Simulation summary

r2SCAN+rVV10 predicts that Be7ZnCd2Te10 in No. 115 has a crystallographic density Dx of 5.35 g/cm^3, an energy relative to competing phases of 36 meV/atom and a cohesive energy per atom of 3.26 eV/atom.
r2SCAN+U+rVV10 gives Mg3CuO4 in No. 139 a volume per atom of 9 Å³/atom.
DFT-HSE06 predicts that α-NiS in P63/mmc (temperature: 300) (remark: without scattering by spins) has a lattice thermal conductivity along the most conductive direction at 300 K from the Boltzmann transport equation with HSE06 of 7.66 W/m-K, a mean phonon thermal conductivity κph at 300 K for isotopically pure material (Boltzmann transport, HSE06) of 7.52 W/m-K, a lattice thermal conductivity along the a axis at 300 K from the Boltzmann transport equation with HSE06 of 7.20 W/m-K, a lattice thermal conductivity along the b axis at 300 K from the Boltzmann transport equation with HSE06 of 7.20 W/m-K and a c-axis lattice thermal conductivity at 300 K from the Boltzmann transport equation with HSE06 of 7.66 W/m-K.
r2SCAN+rVV10 predicts that the (10-11) Cd3Hg3CsGeAs3Se12 surface in No. 146 has a γ_surf of 0.5 J/m2.
DFT-r2SCAN predicts that SrGe3Si4 in No. 164 has a crystallographic density Dx of 3.86 g/cm^3, an energy relative to competing phases of 42 meV/atom, a cohesive energy per atom of 4.19 eV/atom and a total density of states (TDOS) at EF of 0.03 per eV per atom.
DFT-HSE06 gives BiSbSe4 in No. 12 a computed Eg (direct) of 1.20 eV.
DFT-r2SCAN gives the (100) SiTe2O8 surface in No. 3 a γ_surf of 1.2 J/m2.
r2SCAN+rVV10 predicts that the (310) W4Al3CoY4O24 surface in No. 1 (NM calculation) has a γ_surf of 1.3 J/m2.
DFT-r2SCAN predicts that ScAlB2O6 in No. 148 has a bulk modulus B of 200 GPa.
Meep, on r2SCAN with the gap of HSE06 gives ScY2Rb3Se3S3 in No. 8 a wire-grid polarizer extinction ratio at 193 nm of 41.8 dB and a WGP transmittance at 193 nm of 26 %.
DFT-HSE06 gives SnGa2GeO7 in No. 2 an E_f of -1.8 eV/atom.
r2SCAN+U predicts that GaCoB2O6 in No. 15 has a crystallographic density Dx of 5.29 g/cm^3 and an energy relative to competing phases of 41 meV/atom.